Simulation summary

Task: estimate the LAK on r2SCAN geometries result for a Ga atom (bonded to 4 O; 3.33 Å from the defect) at an O vacancy holding one H (charge -1; as H on metal; the missing O was bonded to 1 Ga and 2 Zn; nearest metals Ga at 1.6 Å, Zn at 2.4 Å, Zn at 2.8 Å, Zn at 3.3 Å and Ga at 3.3 Å) in amorphous InGaZnO4 of low density (5.53 g/cm³) (remark: such values missed their lab check; a learned potential made the glass; metals trap two of the electrons, and in HSE06 such forms are almost never as stable as charge +1).
Answer: ⁷¹Ga C_Q -12.8 MHz